Within rVV10, orthorhombic Bi1 F2 S2 Sb1 in Pmn21 (remark: doubtful: the cell and its end members may not have kept one structure) is found to have an enthalpy of mixing ΔH_mix from the Pnma end members BiSF and SbSF of 3.084 meV atom⁻¹.